Computed values

Within r²SCAN+rVV10, AgRh3As2Se6 (P1) is found to have a net magnetic moment μ of 0.00 μB/atom.
Within r2SCAN, LiGeAsO5 (C2/m) is found to have a net magnetic moment μ of 0.00 μB/atom.
Within r²SCAN+rVV10, GeH (P-3m1) is found to have a net magnetic moment μ of 0.00 μB/atom.
Tl2Bi (P-3m1) was studied in PBEsol, where its net magnetic moment μ equals 0.00 μB/atom.
SrLaMn2Sn2 (P4mm) was studied in r2SCAN, where its net magnetic moment μ equals 0.00 μB/atom.
PbRe2O8 (P-3) was studied in r2SCAN, where its net magnetic moment μ equals 0.00 μB/atom.
Within r2SCAN, Hf2Mo3Si (R-3m) is found to have a net magnetic moment μ of 0.00 μB/atom.
Within r2SCAN, ZnGa2ZrN4 (P3m1) is found to have a net magnetic moment μ of 0.00 μB/atom.
SnWO4 (P-1) was studied in r²SCAN+rVV10, where its net magnetic moment μ equals 0.00 μB/atom.
Within r2SCAN, MgPdSn (R-3m) is found to have a net magnetic moment μ of 0.00 μB/atom.
Within r²SCAN+rVV10, ScGe2SbSe5 (P3m1) is found to have a net magnetic moment μ of 0.00 μB/atom.
Within r²SCAN+U, SrCaCr(PO4)2 (P-1) is found to have a net magnetic moment μ of 0.00 μB/atom.